{"compound": "complexation equilibrium [Sc(HO2)(H2O)5]²⁺ + HO2⁻ ⇌ [Sc(HO2)2(H2O)4]⁺ + H2O in water", "system": "ligand, in any protonation state: peroxide", "method": "DLPNO-CCSD(T)/CBS//B3LYP-D4 plus ωB97M-V/SMD solvation with no outer waters", "remark": "the same calculation in ωB97M-V/SMD missed its lab check; the method's mean absolute error on like measurements is 9.5 log units", "log10 of the binding constant at 25 °C": 15.8}
{"compound": "clean TiN(100)", "system": "reaction [C5H7O2]* + HfCl4 → Cl* + [C5H7O2]HfCl3* at a full inhibitor layer of acetylacetone (enol) (bound by Hacac → C5H7O2* + ½ H2; 3.4 per nm²), supercell area of 1.78 nm²", "method": "r2SCAN+rVV10", "remark": "not checked against measurements; other bonds change too", "reaction energy (from the separated reactants to the adsorbed products) [eV]": 0.07}
{"compound": "gas-phase reaction MnCp(CO)3 → MnCp(CO)2 + CO", "method": "a collision-limit estimate on ωB97M(2)//PBE0-D3(BJ)", "remark": "not checked against measurements; far from the other functionals; a ground state's spin is unsure", "log10 of an upper bound on the high-pressure rate constant in s⁻¹ (200 °C)": -15.5, "log10 of an upper bound on the high-pressure rate constant in s⁻¹ (300 °C)": -9.6, "log10 of an upper bound on the high-pressure rate constant in s⁻¹ (400 °C)": -5.4}
{"compound": "bare NiSi(010), in the setting Pnma, whose b is the shortest axis", "method": "r2SCAN+rVV10", "remark": "the thin slab distorts; the surface is metastable, as it has a lower form", "work function [eV]": 4.81}
{"compound": "2H-aluminium nitride", "system": "nearest-neighbor H_i–N_i pair, charge 0, C1 symmetry, local vibrational mode: the 4th highest of 4, a bend or wag of H across its bond to N", "method": "DFT-r2SCAN", "isotope shift of the harmonic wavenumber (¹⁵N in place of ¹⁴N at the defect's N) [cm-1]": -0.9}
{"compound": "clean ruthenium (0001) surface", "system": "tricarbonyl(2,3-dimethylbutadiene)ruthenium adsorbed on a full inhibitor layer of (dimethylamino)trimethylsilane (bound by SiMe3(NMe2) → SiC5H14N* + ½ H2; 1.9 per nm²), 1.57 nm² supercell, gas pressure 10 Pa", "method": "transition-state theory on r2SCAN+rVV10", "remark": "not checked against measurements; it binds more strongly between the inhibitors; with estimated vibrations", "log10 of the equilibrium fractional coverage by the intact molecule, ignoring reactions (250 °C)": -10.0}
{"compound": "InGaZnO4 (amorphous, low density, 5.53 g/cm³)", "system": "O atom (of a hydroxyl; neighbours Ga at 1.94 Å (which has 5 O), In at 2.22 Å (6 O), In at 2.53 Å (6 O); H at 0.999 Å; 1.0 Å from the defect) at interstitial H (charge -1; as a hydroxyl; nearest metals In at 2.5 Å, Ga at 2.6 Å, In at 2.8 Å, In at 2.8 Å and Zn at 2.9 Å)", "method": "HSE06 on r2SCAN geometries", "remark": "such values missed their lab check; a learned potential made the glass; it may ionize in a larger cell; metals trap two of the electrons, and in HSE06 such forms are almost never as stable as charge +1", "quadrupole coupling C_Q of ¹⁷O [MHz]": -4.82, "field-gradient asymmetry η": 0.52}
{"compound": "OH-terminated amorphous Al2O3 (7.2 OH nm⁻²)", "system": "reaction O-H* + HfCpCl3 → O-Hf(C5H5)Cl2* + HCl (HfCpCl3 = trichloro(cyclopentadienyl)hafnium), supercell area of 1.11 nm²", "method": "rev-vdW-DF2//r2SCAN+rVV10", "remark": "r2SCAN+rVV10 missed its lab check on barriers; a higher saddle may lie on the way; a lower path may exist; includes a surface proton's move; one patch of a glass that a learned potential made; other bonds change too; the slab has a lower form", "activation barrier (from the adsorbed state) [eV]": 0.81}